Computed values

Compound	Space group	Functional	Remark	Result
Np	P4/nmm	r²SCAN	-	lowest optical-branch frequency at the BZ center (negative for an imaginary mode) 87.98 cm⁻¹
GaCuBeSe₃	Cc	r²SCAN	-	volume 20 Å³/atom
MgTlSbBr₆	P312	GGA-PBEsol	-	K_0 16 GPa
Sn₂IrRhBa	I4̄m2	HSE	-	K_0 71 GPa
PdAuCu3In	P3m1	r²SCAN	-	a-axis length 4.343 Å; c-axis lattice parameter 5.340 Å; crystal density 11.59 g cm⁻³; average nearest-neighbour interatomic distance 2.620 Å
Ge2Sn4Se5Te	P3m1	PET-OMAD-S (machine-learned potential)	-	volume 25 Å³/atom
Fe₂CoSi	Fm3̄m	RPA@PBEsol	doubtful: it includes the strain energy of another functional's geometry	formation enthalpy -0.1 eV per atom
InPd₆Gd₂	P3̄m1	GGA-PBEsol	-	formation enthalpy -0.7 eV per atom